First-principles data

ZrRhPdCu in Pmmm, No. 47 / r2SCAN / bulk modulus B: 186 GPa
CaNi4SbAs2 in P4/mmm, No. 123 / r2SCAN / average QTAIM charge of Ca: 1.42 e / average QTAIM charge of Ni: -0.08 e / average QTAIM charge of Sb: 0.10 e / average QTAIM charge of As: -0.61 e